Calculations on a Ge dangling bond (backed by two Si and one Ge) near the interface of SiO2 on relaxed Si0.5Ge0.5(001) (0.5 Å into the Si0.5Ge0.5 from interface 2, total charge 0, reaction: Ge-H → H in one of that atom's back bonds) with r2SCAN meta-GGA (remark: one path at one site in one model; the same calculation in HSE06 missed its lab check) yield an energy barrier from the initial state to the transition state of 1.41 eV. With RPBE, we obtain for a N3≡Ga• dangling bond near the SiO2/Al0.25Ga0.75N polar-face interfaces (0.6 Å into the Al0.25Ga0.75N from interface 1, the metal face, (0001), of Al0.25Ga0.75N against SiO2, total charge 0, reaction: among the atoms of Ga• + NH3, a step that breaks N-H and forms Ga-H) (remark: one path at one site in one model; a more direct path may be much lower; not checked against measurements) an energy barrier from the initial state to the transition state of 1.44 eV and a reverse energy barrier of 0.08 eV.